{"formula": "In₄NSb₃", "sg": "P-4m2", "case": "cadmium-on-indium substitution (next to 2 N), 12.5% Cd", "xc": "revPBE", "density of states within about 0.4 eV of the Fermi level [states/eV per atom]": 0.261}
{"formula": "Mg2AsCl", "sg": "P3m1", "case": "Se substituting for Cl, under -1.2% of biaxial strain in the (0001) plane (on the ordered crystal's own axes), 1 in 9", "xc": "PBEsol", "lattice constant a [Å]": 3.984, "lattice constant c [Å]": 6.608, "mean distance from the doped site to its nearest neighbour [Å]": 2.507, "change in volume per atom [%]": 1.055}
{"formula": "Hg2CdTe3", "sg": "C2", "case": "neutral Cd-on-Hg antisite, under -1.2% of biaxial strain in the (001) plane (on the ordered crystal's own axes), 24-atom cell", "xc": "HSE06@PBE", "calculated widest gap near the Fermi level [eV]": 1.042, "calculated gap between filled and empty levels [eV]": 1.042}
{"formula": "NbTaO₅", "sg": "P2₁/m", "case": "(010) surface, 7.7 Å film", "xc": "LDA", "remark": "doubtful: it includes the strain energy of another functional's geometry", "surface energy [J/m²]": 0.9}
{"formula": "β-FeB", "sg": "Pnma", "case": "(001) surface, 6.0 Å film", "xc": "PBE", "mean distance to the nearest neighbour [Å]": 1.901, "distance between the film's outermost nuclei [Å]": 4.932, "shortest distance between two atoms [Å]": 1.670}
{"formula": "Ni₄SiGe₃", "sg": "Pm", "case": "neutral nickel vacancy (site 4 of 4), 32-atom cell", "xc": "PBE", "density of states within about 0.4 eV of the Fermi level [states/eV per atom]": 0.312}
{"formula": "Cu₃LiO₂", "sg": "R-3m", "case": "neutral lithium vacancy, 24-atom cell, from the pure elements", "xc": "vdW-DF-cx", "defect formation energy [eV]": 2.8}
{"formula": "MoW₃SSe₇", "sg": "P3m1", "case": "antimony-on-selenium substitution (site 7 of 7), 1 in 28", "xc": "PBE+D3(BJ)", "remark": "doubtful: the moment doesn't fit the electron count, so bands are partly filled on this k-mesh", "calculated widest gap near the Fermi level [eV]": 0.671, "calculated gap between filled and empty levels [eV]": 0.000}
{"formula": "CaHgOS", "sg": "P63mc", "case": "F substituting for O, under +1.6% of biaxial strain in the (0001) plane (on the ordered crystal's own axes), 12.5% F", "xc": "PBEsol", "lattice constant a [Å]": 3.895, "lattice constant c [Å]": 12.16, "mean distance from the doped site to its 4 nearest neighbours [Å]": 2.558, "change in volume per atom [%]": 1.274}
{"formula": "rock-salt NaCl", "sg": "Fm-3m", "xc": "GW (G0W0 from PBE)", "calculated band gap [eV]": 8.0, "lab value": "band gap 9.0 eV (approximate, optical absorption)"}
{"formula": "Hf₂SSe₂Te", "sg": "P3m1", "case": "neutral hafnium vacancy (next to 3 Se and 3 Te), 24-atom cell, from the pure elements", "xc": "r²SCAN+D3(BJ)", "defect formation energy [eV]": 5.1}
{"formula": "Co", "case": "(0001)-oriented film, about 10 Å thick, with Cu for the outermost Co", "xc": "PBEsol", "mean distance to the nearest neighbour [Å]": 2.442, "height between the outermost atoms [Å]": 8.145, "distance from a replaced site to the nearest atom of the rest of the film [Å]": 2.524}